Task: estimate the AM05 result for orthorhombic BaSrRu₂O₆ (Imm2, No. 44).
Answer: near-Fermi-level density of states (DOS, window half-width ≈ 0.2 eV) 0.532 states/eV per atom, spin polarization P close to the Fermi level -15.76 % and largest single-site spin moment (m_max) 1.160 μ_B

Q: What does SCAN give for cubic LaNiO₃ (Pm3̄m, No. 221) (at 2 GPa)?
A: The near-Fermi-level density of states (DOS, window half-width ≈ 0.2 eV) is 0.236 states/eV per atom.